First-principles data

oxygen vacancy with incorporated nitrogen near the interface of amorphous SiO2 on amorphous InGaZnO4, model 2, in the amorphous SiO2, 0.5 Å away from interface 2 / hybrid DFT (HSE06) (remark: one site in one model; includes a wider rearrangement of the stack; not checked against measurements) / E_bind of N (isolated-atom reference, positive = stable against loss of the atom), same charge +2 with and without the atom: 3.36 eV / E_bind of N (isolated-atom reference, positive = stable against loss of the atom), same charge 0 with and without the atom: 4.93 eV / nitrogen binding energy (positive when bound, relative to the free atom) for EF at the top of the valence band of amorphous InGaZnO4: 4.90 eV / N binding energy with EF at midgap of a-InGaZnO4 (free-atom reference, positive = bound): 3.58 eV / Eb(N) at EF = EC of a-InGaZnO4 (vs. free N atom, Eb > 0 means bound): 5.35 eV